r²SCAN gives a Ga atom (bonded to 5 O; 3.80 Å from the defect) at an O vacancy holding two H (charge 0; as two H on metals; the missing O was bonded to 1 In, 1 Ga and 2 Zn; nearest metals Ga at 1.9 Å, Zn at 2.2 Å, In at 2.4 Å, Zn at 2.5 Å and Ga at 3.5 Å) in a-InGaZnO₄ cooled at a rate of 3 × 10¹² K/s (remark: such values missed their lab check; a learned potential made the glass) a ⁷¹Ga QCC (C_Q) of -17.5 MHz and a ηQ of 0.43.